[r²SCAN] CaMgF4 (P4/mmm), Na substituting for Ca, 1 in 4: substitution energy = 7.14 eV
[GGA-PBE] Cd3ZnO4 (C2/m), (010) surface, 8.2 Å film: work function = 4.88 eV
[RPBE] WC-type NbN (P-6m2), (11-20) surface, 11.8 Å film (remark: doubtful: it includes the strain energy of another functional's geometry): surface energy = 2.64 J/m2
[optB88-vdW] GST124 (GeSb₂Te₄) (R3m), free-standing 2D crystal, 2-layer: cleavage energy = 0.45 J/m2
[PET-OMat-S+D3(BJ) (machine-learned potential)] ordered GaSe₀.₅S₀.₅ (P6₃mc), free-standing 2D crystal, 3-layer: cleavage energy = 0.31 J/m2
[r²SCAN] lead sulfide (PbS) (P6₃mc), (11-20) face, 6.2 Å thick layer: surface energy = 0.44 J/m2
[GGA-PBEsol] NiSi (Pmmn), (100) surface, 8.9 Å film: density of states within about 0.2 eV of the Fermi level = 0.377 states/eV per atom
[r²SCAN] SnGe₂N₄ (P2₁/m): lattice constant a = 8.267 Å, lattice constant b = 3.187 Å, lattice constant c = 8.340 Å
[LDA] GaInSc₁₀N₁₂ (C2/m) (remark: doubtful: it includes the strain energy of another functional's geometry): energy of formation = -2.16 eV/atom
[PET-OMat-S (machine-learned potential)] AlCuNi (I4mm): energy of formation = -0.35 eV/atom
[GGA-PBEsol] TiZrSn2S8 (C2/m): energy of formation = -0.88 eV/atom
[r²SCAN] ordered CuIn₀.₂₅Ga₀.₇₅O₂ (P2/m), substitutional Si on the Ga site (site 1 of 3), 1/6 substitution: lattice constant a = 5.291 Å, lattice constant b = 3.027 Å, lattice constant c = 11.52 Å, mean distance from the doped site to its 6 nearest neighbours = 1.847 Å, change in volume per atom = -0.339 %
[PBE+U] CrSrO₂ (P4/mmm): largest spin moment on one atom = 3.399 μB
[PW91] HfZrO4 (Pc), neutral Hf interstitial, 24-atom cell: calculated widest gap near the Fermi level = 2.208 eV, calculated gap between filled and empty levels = 0.258 eV
[GGA-PBE] HfZrN (Pmn21): density of states within about 0.4 eV of the Fermi level = 0.468 states/eV per atom
[LAK] AlB2-type manganese diboride, neutral interstitial H atom, 24-atom supercell: density of states within about 0.4 eV of the Fermi level = 0.220 states/eV per atom, spin polarisation near the Fermi level = 3.86 %, net spin moment of the cell = 0.248 μB, largest spin moment on one atom = 3.194 μB